Computed values

ωB97M-V//ωB97X-D3(BJ) gives the gas-phase dissociation WO2Me⁻ → W(O)Me + O⁻ (remark: not checked against measurements) a dissociation energy at 0 K of 7.84 eV.
scalar-relativistic Hartree-Fock predicts that an isolated neutral O–P atom pair (head-on approach along the lowest potential curve found, at the stated c.m. energy) (remark: not checked against measurements) has a distance of closest approach (at 1000 eV) of 0.3249 Å and a distance of closest approach (at 3000 eV) of 0.1943 Å.
HSE06 gives w-Al0.75Sc0.25N:(Si,C) with Si substituting 8.33% of cations and C substituting 8.33% of anions (unstressed, disorder represented by a single Al32Sc12Si4C4N44 quasirandom cell) (remark: the same calculation in r2SCAN+rVV10 missed its lab check) an optical permittivity perpendicular to c of 4.82 and an optical permittivity along c of 5.04.
B2GP-PLYP-D3(BJ)//ωB97X-D3(BJ) gives the gas-phase dissociation Ru(allyl)Br(CO) → Ru(allyl)Br + CO (remark: not checked against measurements) a bond dissociation energy at 0 K of 2.37 eV.
PBEsol predicts that oxygen-deficient Al-doped rutile TiO2 (2 Ti-site Al and 1 O vacancy in 8 f.u.) ((001) epilayer, +2% biaxial strain, most stable atomic arrangement identified, sp. gr. Cm, ideal rutile crystal axes chosen so that a ≤ b) (remark: the same calculation in PBEsol on the r2SCAN+rVV10 structure missed its lab check) has an optical permittivity along a of 5.31, an optical permittivity along b of 5.31 and an optical permittivity along c of 6.40.
ωB97M-V//ωB97X-D3(BJ) predicts that the gas-phase ion-pair dissociation e⁻ + SiHClBr2 → SiClBr2⁺ + H⁻ + e⁻ (remark: not checked against measurements) has a thermochemical threshold energy at 0 K of 10.65 eV.
r2SCAN predicts that zinc blende AlN with Mg on 8.33% of the cation sites and Ti on 8.33% of the cation sites (stress-free, one quasi-random Al40Mg4Ti4N48 cell) (remark: not checked against measurements) has an energy relative to the wurtzite phase of 43.5 meV per formula unit.
ωB97M-V//ωB97X-D3(BJ) predicts that dissociative ionization of gaseous InHFCl into InFCl + H⁺ + 2 e⁻ by electron impact (remark: not checked against measurements) has a thermochemical threshold energy at 0 K of 16.37 eV.
ωB97M-V//ωB97X-D3(BJ) gives the gas-phase dissociation PMe2(SMe)⁻ → PMe(SMe)⁻ + CH3 (remark: not checked against measurements; the ion is at best metastable) a dissociation energy at 0 K of 1.31 eV.
ωB97M-V/SMD//B3LYP-D4 predicts that the aqueous cleavage of the Si-O bond of Si(OH)-O at a corner of the prism Si6O9, on the edge between its two triangles, whose other corners bear H (a cluster model of SiO2) by acid hydrolysis with H3O⁺ (microsolvated by 3 extra waters, 1 mol/L etchant, associative route) (remark: this method missed its lab check; in ωB97M-V/SMD it lies below a neighboring minimum, so is no barrier from that side; probably too high, as the hydronium must stay beside the bond) has a Gibbs energy of the third transition state relative to the separated reactants (Si-O breaks and H transfer, 25 °C) of 97.6 kJ/mol.
ωB97X-D3(BJ) gives gaseous ZnEt(OiPr) (name: ethyl(isopropoxo)zinc) a Zn-C distance (center to ligand) of 1.936 Å, a Zn-O distance of 1.783 Å and a C-Zn-O angle of 176 degrees.
HSE06 gives an iron atom occupying a titanium lattice site in anatase (TiO2) (lowest-energy configuration for each charge state) (remark: the supercell may bias an open shell's anisotropy; not checked against measurements) a slope of the formation energy with tensile biaxial strain in the (001) plane (charge -2, Fermi level at the valence band top) of -184 meV/% and a slope of the formation energy with tensile strain under uniaxial stress along [100] (charge -2, Fermi level at the valence band top) of -73 meV/%.
CCSD(T)//ωB97X-D3(BJ) gives gaseous MnI (name: manganese monoiodide) (remark: not checked against measurements; probably a little low, as the bonds to iodine come out too short) a vertical electron affinity of 1.44 eV and an anion vertical detachment energy of 1.80 eV.
RPBE predicts that N segregated to the coincidence interface between Mo(001) and TiN(001) (one solute per 0.79 nm² of interface, lattice-matched at 8:9 surface cells with a 45° twist, mismatch strain of -0.7% and -0.7% taken up by TiN) (remark: the same calculation in r2SCAN missed its lab check; an idealized interface, with no sites tried inside the TiN) has a Rice-Wang change in the work of separation per solute atom (negative if embrittling) (solute on the Mo fracture surface) of -1.11 eV.
r2SCAN+rVV10 gives the etch step *TiCl + *Cl → TiCl2(g) (the Ti is an adatom, and takes Cl from the terrace) on Ti(0001) with 0.8 Cl/nm² on the terrace (in-plane supercell area: 1.19 nm2) (remark: r2SCAN+rVV10's magnetism here may be an artefact; the saddle may be that of another motion) a Ti-Cl distance at the transition state (a bond that the reaction forms) of 3.90 Å, a Ti-Cl distance at the transition state (a bond that the reaction breaks, shortest of 3) of 2.45 Å, a Ti-Cl distance at the transition state (a bond that the reaction breaks, longest of 3) of 3.15 Å and a lower bound on the transition state's imaginary frequency of 70 cm-1.
rev-vdW-DF2 gives IF5/Cu(111), clean surface (not dissociated, surface concentration 1.14E14 cm-2) (remark: partly dissociated, with a bond stretched by over 18%) a shortest bond from adsorbate I to surface Cu of 2.49 Å.